compound  system  theory  remark  result
Pca2₁ Hf$_{0.5}$Zr$_{0.5}$O$_{2}$ with 6.25% Gd on cation sites, compensated by vacancies on 1.56% of O sites  (001) layer biaxially strained by -1%, one Hf$_{15}$Zr$_{15}$Gd$_{2}$O$_{63}$ quasirandom cell, no configurational averaging  PBEsol  not checked against measurements  direction-averaged clamped-strain static permittivity 23.6; out-of-plane static relative permittivity of the film, strain-clamped 25.4; average ion-clamped dielectric constant ε$_{∞}$ 5.26; static dielectric constant along the long a axis at fixed strain 20.5; b-axis static k value at fixed strain 24.8; ε$_{cc}$(0) at fixed strain, c being the polar axis 25.4
H-covered Si(001)-2×1, strained by +3.0% in its plane  neutral P atom on Si's site, 2.51 nm² cell  HSE06-D3(BJ)//r2SCAN+rVV10  r2SCAN+rVV10 missed its lab check; its electronic state is in doubt  segregation energy from the ninth to the sixth atomic layer, negative if favourable -0.03 eV; segregation energy from the ninth atomic layer to the top atomic layer, with that site's H gone to the gas as ½ H2 (negative if favourable) -0.43 eV
gaseous GeF2(OH)⁺  singlet, cation of: difluoro(hydroxo)germanium  ωB97X-D3(BJ)  -  Hirshfeld partial charge on germanium 1.10 e; Hirshfeld charge on each F atom -0.08 e; hydroxo ligand Hirshfeld charge q(OH) 0.08 e
HfO$_{2}$ in the polar orthorhombic Pca2_1 structure with Mo replacing 6.25% of the cations and 3.12% of the cation sites left empty for charge compensation  no applied stress, one SQS realization with cell contents Hf$_{29}$Mo$_{2}$O$_{64}$  PBEsol  not checked against measurements  bulk modulus (Voigt–Reuss–Hill average) 186 GPa; shear modulus (Voigt–Reuss–Hill average) 100 GPa